Calculated properties

formula & case & functional & remark & shortest bond length O-La [Å] & longest bond length O-La [Å] \\
\hline
pristine hexagonal La$_2$O$_3$(0001) & surface O atom (bonded to 4 La; 0.8 Å below the adsorbate-free surface's top heavy atom; one of 3 alike) beside the adsorbed product of the step HfCl4 → HfCl3* + Cl*, areal coverage of 0.83 per square nanometer & r²SCAN+rVV10 & the product may have lower forms & 2.30 & 2.68 \\